Simulation summary

| formula | system | method | remark | result |
|---|---|---|---|---|
| polar orthorhombic (Pca2_1) HfO2, Sn on 3.12% of cation sites, uncompensated O vacancies on 1.56% of O sites | stress-free, single Hf31SnO63 special quasirandom structure, collective polarization reversal through the nonpolar tetragonal intermediate | r2SCAN+rVV10 | - | mean anion displacement relative to the cations 0.526 Å; mean effective charge of an anion over its switching displacement -2.00 e |
| zircon (ZrSiO4) | P substitutional on Si (PSi) | DFT (r2SCAN) | - | Q_Bader(P), q = +1 3.91 e; Q_Bader(P), q = -1 2.38 e |
| B2 ScAl | - | DFT (r2SCAN) | not checked against measurements | Sharvin conductance per unit area through the (001) plane 0.377 ×10¹⁵ S/m²; Sharvin conductance per unit area through the (110) plane 0.385 ×10¹⁵ S/m²; Sharvin conductance per unit area through the (111) plane 0.378 ×10¹⁵ S/m²; ballistic conductance per area, mean over all planes 0.381 ×10¹⁵ S/m² |
| P21/c ZrO2 co-doped with 12.5% Gd on the cation sublattice and 6.25% F on the anion sublattice | fully relaxed, single Zr28Gd4O60F4 SQS | hybrid DFT (HSE06) | - | mean static dielectric constant at fixed strain 18.8; smallest principal static relative permittivity, strain-clamped 16.3; second-largest principal static permittivity at constant strain 19.6; greatest principal value of the static relative permittivity tensor at zero strain change 20.4 |
| NH2NH adsorbed on a (0001) ruthenium surface already carrying 1.9 acetylacetonate groups per square nanometer | 1.59 nm² cell, acac: acetylacetonate | RPBE//rev-vdW-DF2 | the same calculation in rev-vdW-DF2 missed its lab check on clean surfaces; the clean surface's cell may differ in width | ΔE_ads relative to the clean surface (positive = weaker adsorption) 0.45 eV |
| gas-phase ligand exchange between MoF6 and AlCl3 to form MoClF5 and AlCl2F | - | ωB97X-D3(BJ) | - | molar entropy of the transition structure for elementary step 2 of 2 on the singlet PES relative to the separated reactants (298 K, 1 bar) -154.6 J/(mol K); vibrational zero-point term in H(TS) − H(separated reactants) for elementary step 2 of 2 along the singlet route 3.7 kJ/mol |
| a stack of α-In2Se3 (fourfold side up), α-In2Se3 (fourfold side down) and α-In2Se3 (fourfold side down) (bottom to top) in AcBbA BcCaB CaAbC stacking | sites lettered from the bottom, anions in capitals | rev-vdW-DF2 | not checked against measurements; rough, as the gap is nearly or fully closed | areal binding energy per interlayer interface 16.76 meV Å⁻²; potential step (top vacuum minus bottom vacuum) -625.0 mV; out-of-plane 2D polarization (positive upward) -5.534 pC/m |
| a-In2O3 | O atom (neighbours In at 2.01 Å (which has 5 O), In at 2.06 Å (5 O), In at 2.12 Å (6 O); 2.94 Å from the defect) at an O vacancy (charge +2; the missing O was bonded to 4 In; nearest metals In at 2.5 Å, In at 2.6 Å, In at 2.6 Å, In at 2.8 Å and In at 3.3 Å), 1 eV broadening, energies calibrated against the measured ZnO peak | r2SCAN with half a core hole | such values missed their lab check; a learned potential made the glass | onset energy of the oxygen K-edge NEXAFS spectrum at the 0.25 Mb level 531.40 eV; centroid energy of the O K-edge absorption spectrum between 528 and 548 eV 538.63 eV; position of the 1st of 4 absorption peaks at the O K edge 533.7 eV; O K-edge NEXAFS peak energy (2nd peak out of 4) 537.3 eV; position of the 3rd of 4 oxygen K-edge X-ray absorption peaks 539.5 eV; energy of the 4th of 4 peaks in the oxygen K-edge X-ray absorption spectrum 547.3 eV |
| amorphous SiO2 surface model (OH coverage = 4.1 nm⁻²) | band of the O-H stretch of weakly hydrogen-bonded OH bonded to Si (2 modes per cell) at the reacting site before the step O-H* + O-HfCl3* → (O)2HfCl2* + HCl (earlier: HfCl4 binds at O-H and loses Cl as HCl), simulation cell of 1.5 nm² | rev-vdW-DF2 | not checked against measurements; one small patch, and a learned potential made the glass | infrared band strength per cell for out-of-plane polarisation 220 km/mol |
| bare Mo(110) | reaction butanal → C4H7O* + H* (by C-H scission), 1.12 nm² cell, gas at 10 Pa | transition-state theory on rev-vdW-DF2//r2SCAN+rVV10 | this method missed its lab check on sticking probabilities | Arrhenius activation energy of the reaction from the adsorbed state at 250 °C 0.17 eV; log k (base 10, k in s⁻¹) for the surface reaction from the adsorbed state at 250 °C 11.5; common logarithm of the rate coefficient for the reverse process (per second) at 250 °C 8.2; log10 of the reactive sticking probability at 250 °C 0.0 |
| gaseous SiI(OMe)3⁺ | doublet, cation of: iodotrimethoxysilane | ωB97X-D3(BJ) | - | widest angle at silicon between two Si–O bonds 118 ° |
| gas-phase dissociation ZrCl(NMe2) → ZrCl + NMe2 | - | r2SCAN-D4//ωB97X-D3(BJ) | not checked against measurements; a ground state's spin is unsure | energy required to break the bond at T = 0 K 3.83 eV |
| dual cation-doped m-ZrO2 (P21/c) with Al on 12.5% and Ti on 6.25% of cation sites and charge-compensating vacancies on 3.12% of O sites | fully relaxed, single Zr26Al4Ti2O62 SQS | HSE06 on r2SCAN+rVV10 geometries | not checked against measurements | calculated band gap E_g (counting any defect levels) 4.6 eV |
| Si–Ge bond oxidation in SiH3-GeH3 (SiGe cluster model) by aqueous H2O2 | stepwise oxidation mechanism, 3 additional explicit waters, etchant concentration 1 mol/L | LC-ωPBE-D3(BJ)/SMD//B3LYP-D4 | this method missed its lab check; the change with temperature is unreliable; ωB97M-V's barriers for Ge and SiGe are far above those from measured etch rates | common logarithm of the transition-state theory (TST) rate per bond per second in 1 molar etchant at 80 °C -11.7 |
| amorphous oxide with a metal composition of In:Ga:Zn = 1:3:2 | O atom (bonded to 2 In, 1 Ga and 1 Zn at 1.81 to 2.31 Å), pristine, quenched model 3 | r2SCAN with semicore states | such values missed their lab check; a learned potential made the glass; the sign means little, as η is near 1 | ¹⁷O quadrupole coupling constant (C_Q) 3.15 MHz |
| short-circuited Mo(110)/wurtzite AlN(0001)/Mo(110) capacitor | 8 cation layers thick, bcc Mo strained to match the film, abrupt interfaces, single domain | PBEsol on r2SCAN+rVV10 geometries | the same calculation in r2SCAN+rVV10 missed its lab check; includes any change in the interface's bonding | Δφ_Bn on switching P from pointing toward the electrode to pointing away from it -0.59 eV |
| gas-phase reaction TiCl3(NHiPr) → TiCl3 + NHiPr | - | a collision-limit estimate on ωB97M(2)//PBE0-D3(BJ) | not checked against measurements | maximum possible log10 k∞ at 200 °C, k∞ in s⁻¹ -17.3; maximum possible log10 k∞ at 300 °C, k∞ in s⁻¹ -10.8; maximum possible log10 k∞ at 400 °C, k∞ in s⁻¹ -6.2 |
| gaseous Ir(NH2NH)F5 | - | ωB97M-V//ωB97X-D3(BJ) | spin-contaminated | multiplicity of the most stable spin state 2 |
| HCOOH adsorbed on bare β-Mo2N(001) | coverage 0.69 per nm², intact | vdW-DF2 | the surface is metastable, as it has a lower form | shortest bond from adsorbate C to surface Mo 2.31 Å |
| isolated neutral Ga–Tc atom pair | best candidate found for the electronic ground state | scalar-relativistic r2SCAN | - | ε_HOMO(R = 1.3 Å) -4.10 eV; ε_HOMO(R = 1.4 Å) -3.49 eV; ε_HOMO(R = 1.5 Å) -4.00 eV; ε_HOMO(R = 1.6 Å) -4.13 eV; ε_HOMO(R = 1.8 Å) -4.37 eV; ε_HOMO(R = 2 Å) -4.56 eV |
| HfO2 with the monoclinic P21/c structure and dual cation substitution by Lu (12.5%) and Ta (12.5%) | fully relaxed, single Hf24Lu4Ta4O64 SQS | DFT-LDA | not checked against measurements | shortest axis of the pseudocubic unit cell 5.051 Å; pseudocubic lattice parameter b_pc, with a_pc ≤ b_pc ≤ c_pc 5.151 Å; largest pseudocubic lattice parameter 5.210 Å |
| amorphous Si2N2O (1.7 NH2/nm², 3.4 OH/nm², 3.4 NH/nm²) | reaction O-H* + MoF6 → O-MoF5* + HF, in-plane cell area 1.18 nm², pressure of the gas 10 Pa | transition-state theory on optB88-vdW//r2SCAN+rVV10 | r2SCAN+rVV10 missed its lab check on sticking probabilities; includes a surface proton's move; its edge-sharing tetrahedra may be unusually reactive; one patch of a glass that a learned potential made; the slab has a lower form | Arrhenius activation energy of the reaction from the adsorbed state at 250 °C 0.68 eV; log k (base 10, k in s⁻¹) for the surface reaction from the adsorbed state at 250 °C 6.5 |
| the second transition state in the aqueous cleavage of the Si-C bond of Si(OH)F2-CH3 (a cluster model of a low-k organosilicate) by HF | 3 further explicit waters, etchant at 1 mol/L, associative path; at this point: Si-C breaks and 2 H transfers | B3LYP-D4/C-PCM | - | distance between the central Si and the leaving C 2.042 Å; magnitude of the imaginary frequency ν‡ 1207 1/cm |
| (100) surface of fcc iridium covered by an ordered hydrogen overlayer of one atom per primitive surface cell | 1×1 lateral periodicity | PBEsol + Boltzmann transport | the same calculation in r2SCAN missed its lab check; the layer's order was imposed; the layer has no moiré or disorder to scatter from | 1 − p, with p the Fuchs specularity parameter (0 for specular reflection) 0.228; Δρ·d per surface, thick-film limit 1.67 μΩ cm nm |